Simulation summary

With r2SCAN+rVV10, we obtain for cesium beryllium iodide (CsBeI3) in C2/m, monoclinic an elastic constant (C11) of 18.6 GPa, an elastic constant (C12) of 9.6 GPa, an elastic constant (C13) of 6.2 GPa, an elastic constant (C22) of 23.7 GPa, an elastic constant (C23) of 10.1 GPa and an elastic constant (C33) of 18.6 GPa.
With r2SCAN, we obtain for SrY2Pd3 intermetallic in P4/mmm, tetragonal an elastic constant (C11) of 117 GPa, an elastic constant (C12) of 47.3 GPa, an elastic constant (C13) of 44.9 GPa, an elastic constant (C33) of 117 GPa, an elastic constant (C44) of 21.0 GPa and an elastic constant (C66) of 28.5 GPa.
Calculations on scandium gold oxide (Sc3AuO) in I4/mcm, tetragonal with r2SCAN yield an elastic constant (C11) of 208 GPa, an elastic constant (C12) of 61.2 GPa, an elastic constant (C13) of 83.8 GPa, an elastic constant (C33) of 219 GPa, an elastic constant (C44) of 75.8 GPa and an elastic constant (C66) of 74.4 GPa.
Calculations on TiTaP in Pnma with r2SCAN yield an elastic constant (C44) of 123 GPa, an elastic constant (C55) of 85.5 GPa and an elastic constant (C66) of 137 GPa.
With r2SCAN+rVV10, we obtain for C11H10N2O5 in P-1, triclinic an elastic constant (C44) of 6.2 GPa, an elastic constant (C55) of 13.3 GPa, an elastic constant (C66) of 3.9 GPa, an elastic constant (C14) of 4.8 GPa, an elastic constant (C15) of 2.8 GPa and an elastic constant (C16) of 1.3 GPa.
Calculations on La3Ni8Al in R3m with r2SCAN (remark: elastically unstable) yield an elastic constant (C11) of 130 GPa, an elastic constant (C12) of 109 GPa, an elastic constant (C13) of 83.3 GPa, an elastic constant (C33) of 184 GPa, an elastic constant (C44) of 9.6 GPa and an elastic constant (C14) of 12.7 GPa.
Calculations on cesium tetradecahydrononaborate (CsB9H14) in P-1, triclinic with r2SCAN yield an elastic constant (C44) of 6.9 GPa, an elastic constant (C55) of 2.5 GPa, an elastic constant (C66) of 5.2 GPa, an elastic constant (C14) of 0.3 GPa, an elastic constant (C15) of 2.4 GPa and an elastic constant (C16) of 0.3 GPa.
Calculations on molybdenum iron arsenide (MoFeAs) in Pnma, orthorhombic with r2SCAN yield an elastic constant (C11) of 286 GPa, an elastic constant (C12) of 155 GPa, an elastic constant (C13) of 114 GPa, an elastic constant (C22) of 228 GPa, an elastic constant (C23) of 106 GPa and an elastic constant (C33) of 333 GPa.